Computed values

[r²SCAN+rVV10] Ir(111), with a quarter layer of O in fcc hollows (2×2), band of the bend of CH bonded to two C and Ru (mixed with the bend of CH bonded to two C and Ir; the 3rd highest in wavenumber of 6 such; 3 modes per cell) at the reacting site after the step RuCp2 → Ru(C5H5)* + C5H5*, 1.0 nm² cell (remark: such values missed their lab check in r2SCAN+rVV10; the product may have lower forms): harmonic vibrational frequency (intensity-weighted average) = 1062 1/cm, ω_harm (D in place of H) = 766 1/cm
[DD-PBE0] F interstitial in amorphous In-Ga-Zn-O (In:Ga:Zn = 3:2:1), site where it relaxes to a fluoride ion in the -1 charge state, F coordinated to two Zn (2.06, 2.16 Å) and one In (2.58 Å), Fermi level at the CBM, referenced to ½F2 (remark: a learned potential made the glass; not checked against measurements; one site in one model; includes a lasting rearrangement of the glass): formation energy in charge state -1 = -3.75 eV
[ωB97M-V/SMD//B3LYP-D4] the aqueous cleavage of the Si-B bond of SiH2(OH)-BH3⁻ (a cluster model of boron-doped silicon) by F⁻ with NH4⁺, 3 further explicit waters, etchant at 1 mol/L, its parts already together, direct path with no adduct (remark: this method missed its lab check): ΔG‡ at 25 °C (maximum rise in G from the reactants or any prior minimum) = 125.7 kJ/mol, decadic logarithm of the Eyring–Polanyi rate per bond in s⁻¹ at 25 °C with the pre-formed etchant complex at 1 mol dm⁻³ = -9.2
[DFT-HSE06] rhombohedral molybdenum disulfide, substitutional lithium on the molybdenum site: d_min(Li–S), q = -3 = 2.46 Å, off-centre displacement of the Li atom at charge -3 = 0.02 Å
[ωB97M-V/C-PCM//B3LYP-D4] the aqueous oxidation of the Si-H bond of SiF3-H by H2O2 with HF, 3 further explicit waters, etchant at 1 mol/L, its parts already together, multistep oxidation (remark: this method missed its lab check): reactant-complex free energy at 25 °C, referenced to the free reactants = 25.6 kJ/mol, G_rel of the Si–O bond-forming, H-transfer transition state TS1 (25 °C, zero at separated reactants) = 40.2 kJ/mol, G_rel of the intermediate (adduct, 25 °C, separated reactants as reference) = 33.3 kJ/mol, Gibbs free energy change from the free reactants to the second transition state (H–O bond forms as the Si–H and O–O bonds break) at 25 °C = 85.3 kJ/mol, ΔG_PC relative to isolated reactants (T = 25 °C) = -470.8 kJ/mol
[DFT-PBEsol] 3-atom niobium nucleus on clean WC(0001) (W-terminated), most stable configuration found, no reaction with the surface (remark: the same calculation in r2SCAN+rVV10 missed its lab check): binding energy per atom relative to isolated adatoms (positive = bound) = 0.47 eV, energy cost of splitting off one atom as an isolated adatom = 0.73 eV, excess energy per atom relative to the bulk metal = 0.75 eV
[DFT-r2SCAN] a-GaZnO (Ga:Zn = 5:1), Ga atom (bonded to 5 O; 3.15 Å from the defect) at an O vacancy (charge +2; the missing O was bonded to 3 Ga; nearest metals Ga at 1.8 Å, Ga at 2.0 Å, Ga at 2.4 Å, Ga at 3.2 Å and Ga at 3.2 Å) (remark: not checked against measurements; a learned potential made the glass; without the cell's charged background, about 0.2 eV higher per unit of positive charge; with the core hole its sign may differ): initial-state Ga 1s binding energy relative to the average for gallium in the defect-free film = 0.32 eV, initial-state chemical shift of the Ga 1s XPS binding energy from the same atom's defect-free value = 0.24 eV
[DFT-r2SCAN] orthorhombic titanium monosilicide in Pnma, (100) cleavage, isotypic with FeB, axes ordered b < c < a, fracture between layers 0.96 Å apart, Ti exposed on both fracture faces (remark: r2SCAN probably overstates the clean faces' magnetism): rigid-body separation energy E_sep at a crack opening of 0.15 Å = 0.127 J m⁻², rigid-body separation energy E_sep at a crack opening of 0.3 Å = 0.436 J m⁻², rigid-body separation energy E_sep at a crack opening of 0.45 Å = 0.848 J m⁻², rigid-body separation energy E_sep at a crack opening of 0.6 Å = 1.305 J m⁻², rigid-body separation energy E_sep at a crack opening of 0.66 Å = 1.492 J m⁻², rigid-body separation energy E_sep at a crack opening of 0.8 Å = 1.927 J m⁻²